Calculated properties

The (100) face of NaLi2AgI4 (space group I-42m, #121) (d_slab = 9.9 Å) was studied in r2SCAN, where its calculated band gap equals 3.1 eV.
Within r2SCAN, the (001) face of CrIrCo2 (space group Cmcm, #63) (d_slab = 4.0 Å) (remark: doubtful) is found to have a density of states within about 0.2 eV of the Fermi level of 0.901 states/eV per atom, a spin polarisation near the Fermi level of -68.00 % and a largest spin moment on one atom of 3.056 μB.
Within r2SCAN+rVV10, a Pb-for-Al substitution (Pb_Al) in Zr2ZnAl (space group I4/mmm, #139) (sublattice concentration 1/8) is found to have a substitution energy of 0.5 eV.
Within PBEsol, MnAgCuAl (space group F-43m, #216) is found to have a calculated band gap of 0.0 eV.
Within PBEsol+DMFT, the (10-11) surface of Fe2Co2Al (space group R-3m) (9.9 Å film) is found to have a largest lasting moment of a d shell in the paramagnet of 2.573 μB and a largest instantaneous moment of a d shell of 2.764 μB.
Within PET-OMat-S (machine-learned potential), Cs4Co2Se3SF2 (space group Cm, #8) is found to have a volume of 25 Å³ per atom.
Within HSE06, the (001) surface of UWC2 (space group Pnma) (16.5 Å film) (remark: doubtful: it includes the strain energy of another functional's geometry) is found to have a surface energy of 3.3 J/m².
Within r2SCAN+rVV10, Fe substituting for Ta in TaCr2 (space group Fd-3m) (1 in 8) is found to have a substitution energy of 1.3 eV.
Within PBEsol+DMFT, neutral antisite Cr on the Co sublattice (Cr_Co) in MgCoCrS4 (space group Imma, #74) (calculated in a cell of 28 atoms) is found to have a largest lasting moment of a d shell in the paramagnet of 3.077 μB and a largest instantaneous moment of a d shell of 3.290 μB.
Within HSEsol, the (110) surface of MoPt (space group Pmma) (8.1 Å film) (remark: doubtful: it includes the strain energy of another functional's geometry) is found to have a surface energy of 3.3 J/m².
Within r2SCAN, the (10-10) face of PdAuIn2 (space group P-3m1, #164) (d_slab = 7.3 Å) is found to have a mean distance to the nearest neighbour of 2.698 Å, a distance between the film's outermost nuclei of 5.637 Å and a shortest distance between two atoms of 2.683 Å.
Within HSE06, kesterite CuAgZnSnS4 is found to have an energy of mixing from Cu2ZnSnS4 and Ag2ZnSnS4 in the I-42m structure of 6.777 meV/atom.